r2SCAN ΔSCF gives the amorphous oxide of In and Zn in the atomic ratio 1:5 (pristine) (remark: such values missed their lab check; a learned potential made the glass) a shift of the mean BE(O 1s) − BE(Zn 2p) versus crystalline ZnO, maximum over 6 quenched samples of -0.37 eV and a 1-standard-deviation spread of the change in the mean oxygen 1s minus zinc 2p binding energy difference over 6 quenched samples of 0.07 eV.